{"compound": "pristine Si0.5Ge0.5(100) with buckled dimers in a p(2×2) arrangement", "system": "surface Ge atom (bonded to 3 Si, and to Pt of the adsorbate; 0.6 Å below the adsorbate-free surface's top heavy atom) beside reacted Pt(MeCp)Me3 (split into C8H13Pt (on Ge and Si) and CH3 (on Si)), coverage 0.82 per nm²", "method": "r²SCAN ΔSCF on r²SCAN+rVV10 geometries", "remark": "its lab check passed, but had no case like this; one random arrangement of the alloy; a 3p hole stands in for the 3d one; other products may be lower", "BE(Ge 3d5/2) relative to E_vac of the surface prior to adsorption (single-line experimental calibration) [eV]": 34.42, "ΔBE(Ge 3d5/2) vs. the substrate peak [eV]": 0.51, "initial-state contribution to the substrate-referenced germanium 3d5/2 binding-energy shift [eV]": 0.54, "screening component of the substrate-referenced germanium 3d5/2 binding-energy shift [eV]": -0.03}
{"compound": "p(2×2) asymmetric-dimer reconstruction of clean Ge(100)", "system": "surface Ge atom (bonded to 3 Ge, and to O of the adsorbate; 0.6 Å below the adsorbate-free surface's top heavy atom) beside intact adsorbed SiMe3(OMe), coverage 0.78 per nm²", "method": "HSE06 ΔSCF on r²SCAN+rVV10 geometries", "remark": "its lab check passed, but had no case like this; a 3p hole stands in for the 3d one", "BE(Ge 3d5/2) relative to E_vac of the surface prior to adsorption (single-line experimental calibration) [eV]": 34.40, "ΔBE(Ge 3d5/2) vs. the substrate peak [eV]": 0.58}